DFT results

At the hybrid DFT (HSE06) level, Ni1 Se6 Ta2 (C2/m, monoclinic) (P = 0.5 GPa) shows a density of states within about 0.2 eV of the Fermi level of 0.142 states/eV per atom.
According to v2-sregTM, Ir3 Se2 Te4 (C2/m, monoclinic) (+1.5% [100] uniaxial strain, lateral dimensions fixed) has a density of states within about 0.2 eV of the Fermi level of 0.188 states/eV per atom.
At the BEEF-vdW level, Fe1 Mn1 (R-3m, rhombohedral) (remark: not the ground state; doubtful) shows a density of states within about 0.2 eV of the Fermi level of 1.785 states/eV per atom, a mean Fermi velocity of 2.922 10⁵ m/s and an energy relative to the Pmma structure of 85.35 meV/atom.
At the DFT-LDA level, ScV2Al4 (I4/mmm) (at 8 GPa) shows a density of states within about 0.2 eV of the Fermi level of 0.526 states/eV per atom.
At the hybrid DFT (HSE06) level, Al1 Cu1 Pd2 (P4/mmm, tetragonal) shows a density of states within about 0.2 eV of the Fermi level of 0.178 states/eV per atom, a mean Fermi velocity of 7.224 10⁵ m/s, a shear modulus (Hill average) of 63.56 GPa, a Young's modulus (Hill average) of 168.6 GPa, an elastic constant C11 of 233.5 GPa and an elastic constant C12 of 106.8 GPa.
According to DFT-LDA, N5 Nb4 Ta1 (R-3m, rhombohedral) (P = 4.5 GPa) has a density of states within about 0.2 eV of the Fermi level of 0.467 states/eV per atom.
At the MS1 level, CeCu2Si2 (I4/mmm) (remark: doubtful: the cells may be in different spin or electronic states, so their differences needn't come from the stated change) shows a density of states within about 0.2 eV of the Fermi level of 0.906 states/eV per atom.
At the DFT (PBEsol) level, Ag1 Au1 Na2 Se2 (P-6m2, hexagonal) (keeping the Na2AgAuTe2 lattice) shows a density of states within about 0.2 eV of the Fermi level of 0.053 states/eV per atom.